{"formula": "SnAu", "sg": "No. 194", "case": "NiAs structure, sheared on the (0001) plane in the [2-1-10] direction, all other stresses zero", "xc": "RPBE", "remark": "not checked against measurements; in r2SCAN an instability sets in before the peak", "engineering shear strain γ at the ideal shear strength [%]": 21}
{"formula": "Ru", "sg": "No. 225", "case": "pure shear stress on the (111) plane in the [-1-12] direction", "xc": "PBEsol", "remark": "not checked against measurements; in r2SCAN an instability sets in before the peak", "engineering shear strain γ at the ideal shear strength [%]": 24.5}